Computed values

Crystal; Symmetry; System; Theory; Remark; Result; observed
trigonal SiC; P3m1, trigonal; +1% uniaxial strain along [1-100]; mBJ; -; theoretical smallest direct gap 3.833 eV; unstrained SiC (3C, F-43m): smallest direct gap = 6.0 eV (298 K)
Zn5HgTe6; P1; -; GGA-PBEsol; -; average volume per atom 26.0 Å³ per atom; -
Co3Sn2AgIn2; R3m; -; PBEsol+DMFT; -; "maximum long-time d-shell magnetic moment in the paramagnetic phase 0.397 μ_B; maximum instantaneous local moment of a d shell 1.421 μ_B; quasiparticle mass renormalization 1.633"; -
tetragonal Ni2In2Co; I4mm, tetragonal; -; r²SCAN; doubtful: it includes the strain energy of another functional's geometry; E_f 0.02 eV/atom; -
monoclinic SnHf2Se6; C2/m, monoclinic; +5.4% shear strain between [010] and [100]; B3PW91; -; theoretical smallest direct gap 1.683 eV; -
orthorhombic LaSO; Cmce, orthorhombic; -3.6% biaxial strain in the (010) plane; PBE0@PBE; -; theoretical smallest direct gap 4.069 eV; -
cubic FeMnRb2C6N6; Fm-3m, cubic; -; SevenNet-0 (machine-learned potential); -; bulk modulus 77 GPa; -
monoclinic PtZr3S2Se6; P2/m, monoclinic; -; HSE06+D3; -; "density ρ 5.766 g/cm³; average nearest-neighbour interatomic distance 2.577 Å; lattice parameter a 6.347 Å; lattice parameter b 3.705 Å; c 12.33 Å; cell angle beta (conventional cell) 91.07 °"; -
hexagonal InFe3; P63/mmc, hexagonal; spins parallel; rMS-RPBEl; -; "density of electronic states g(E) within roughly 0.2 eV on either side of the Fermi level 0.590 states/eV per atom; spin polarisation near the Fermi level -21.02 %; maximum local spin moment 2.536 μ_B"; -
orthorhombic ZnPd3Ca4; Pmm2, orthorhombic; -; HSE; doubtful: it includes the strain energy of another functional's geometry; E_f -0.65 eV/atom; -
rhombohedral LaYSbBi; R3m, rhombohedral; +1% uniaxial strain along [11-20]; r2SCAN+D3(BJ)-ATM+SOC; -; density of electronic states g(E) within roughly 0.2 eV on either side of the Fermi level 0.135 states/eV per atom; -
tetragonal Au4Ti; I4/m, tetragonal; -2% biaxial strain in the (001) plane; PET-MAD-S 1.6 (machine-learned potential); -; "energy relative to the unstrained structure 3.751 meV atom⁻¹; mean in-plane stress σ∥ (positive = tensile) -1.952 GPa"; -
SrCuGa; P63/mmc; -; GGA-PBEsol; -; "density ρ 5.346 g/cm³; average nearest-neighbour interatomic distance 2.756 Å; lattice parameter a 4.324 Å; c 8.475 Å; average nearest-neighbor distance at the 3-coordinate Ga site 2.496 Å"; -
orthorhombic Zn5MgSiO8; Immm, orthorhombic; -; r²SCAN; -; effective mass of electrons 0.29 m0; -
orthorhombic ordered Mg0.5Hg0.5SnSe2; Imma, orthorhombic; Imma order with 62% unlike pairs; r²SCAN; -; "density ρ 6.521 g/cm³; average nearest-neighbour interatomic distance 2.903 Å; lattice parameter a 8.242 Å; lattice parameter b 11.74 Å; c 8.195 Å"; -
Zr3HfSb2As2; P-6m2; -; GGA-PBEsol; -; density of electronic states g(E) within roughly 0.4 eV on either side of the Fermi level 0.295 states/eV per atom; -
CsScS2; P63/mmc; at 1 GPa; HSE; -; theoretical smallest direct gap 3.621 eV; -
hexagonal NbS2; P63/mmc, hexagonal; -1% uniaxial strain along [11-20]; GFN1-xTB (tight binding); doubtful: it relaxed to a cell whose proportions differ from the given one's by over 8%; average volume per atom 15.4 Å³ per atom; -
hexagonal Co6MnV; P-6m2, hexagonal; -; GGA-PBEsol; -; E_f -0.07 eV/atom; -
orthorhombic CH4N2Te; P21212, orthorhombic; at 0.5 GPa; DFT-LDA; -; theoretical bandgap 1.85 eV; -
monoclinic Zn2BaRb2S4; C2/m, monoclinic; -; GGA-PBEsol; doubtful; orientationally averaged effective hole mass (harmonic average) 1.056 m0; -
KBiN2; Fd-3m; -; PET-OMAD-S (machine-learned potential); -; E_f 1.01 eV/atom; -
Mg2PdAl; P4/mmm; -2.4% uniaxial strain along [100]; mBEEF; -; "density of electronic states g(E) within roughly 0.2 eV on either side of the Fermi level 0.319 states/eV per atom; mean carrier speed at the Fermi energy 9.591 10⁵ m/s; energy relative to the unstrained structure 0.370 meV atom⁻¹; uniaxial stress (tension positive) -0.727 GPa"; -
monoclinic C24H14N2O2S2; P21/c, monoclinic; -; r2SCAN+D3(BJ); doubtful; effective mass of electrons 3.52 m0; -